Simulation summary

Compound; Symmetry; System; Functional; Electronic density of states near the Fermi level (within about 0.2 eV) [states/eV per atom]; Fermi-surface average of v_F [10⁵ m/s]
PdAuIn2; No. 123; using the PdNiIn2 cell parameters; HSE06 hybrid DFT; 0.188; 12.58